TeSe in P212121, (010) surface, 16.4 Å film; PBEsol+D3(BJ) (remark: doubtful: it includes the strain energy of another functional's geometry); surface energy 0.58 J m⁻²
wolframite-type ScNbO₄ in P2/c, monoclinic, (110)-oriented surface, film thickness 7.3 Å; HSE12s (remark: doubtful: it includes the strain energy of another functional's geometry); surface energy 1.44 J m⁻²
Ca₃Mg₄Y₂ in P3̄m1, trigonal, (0001)-oriented surface, film thickness 10.2 Å; r2SCAN meta-GGA; surface energy 0.54 J m⁻²
TiIrGe in P6̄m2, hexagonal, (112̄0)-oriented surface, film thickness 6.4 Å; r2SCAN+SOC (remark: doubtful: it includes the strain energy of another functional's geometry); surface energy 2.01 J m⁻²
Ti5Rh4Pd in P4/mmm, (101) surface, 11.5 Å film; DFT (PBEsol); surface energy 2.38 J m⁻²
Sr₅S₄Se in C2/m, monoclinic, (100)-oriented surface, film thickness 12.3 Å; TM (remark: doubtful: it includes the strain energy of another functional's geometry); surface energy 1.27 J m⁻²
Au₃CuIn in P2₁/c, monoclinic, (001)-oriented surface, film thickness 16.6 Å; r2SCAN meta-GGA; surface energy 0.93 J m⁻²
Ba₂AuCu in Amm2, orthorhombic, (010)-oriented surface, film thickness 9.1 Å; HSE03 (remark: doubtful: it includes the strain energy of another functional's geometry); surface energy 0.50 J m⁻²
IrCo₄Ag₃ in P3m1, trigonal, (112̄0)-oriented surface, film thickness 6.7 Å; r2SCAN+rVV10 (remark: doubtful: it includes the strain energy of another functional's geometry); surface energy 1.85 J m⁻²
SrN in C2/m, monoclinic, (001)-oriented surface, film thickness 19.9 Å; DFT (PBEsol); surface energy 0.56 J m⁻²
CsCl2 in C2/m, (010) surface, 4.7 Å film; DFT (PBEsol); surface energy 0.18 J m⁻²
RbCu2I3 in Pnma, (100) surface, 13.9 Å film; HSE06 hybrid DFT; surface energy 0.06 J m⁻²
Sc2CuSe in Cmcm, (110) surface, 10.8 Å film; rVV10 (remark: doubtful: it includes the strain energy of another functional's geometry); surface energy 1.38 J m⁻²
MnGa₃ in P4₂/mnm, tetragonal, (100)-oriented surface, film thickness 15.4 Å; r2SCAN meta-GGA (remark: doubtful); surface energy 1.39 J m⁻²
InAlSe₂ in P1̄, triclinic, (100)-oriented surface, film thickness 14.8 Å; r2SCAN meta-GGA (remark: doubtful: it includes the strain energy of another functional's geometry); surface energy 0.48 J m⁻²
Cd₄ZnS₃Se₂ in Cm, monoclinic, (010)-oriented surface, film thickness 8.2 Å; r2SCAN+SOC (remark: doubtful: it includes the strain energy of another functional's geometry); surface energy 0.39 J m⁻²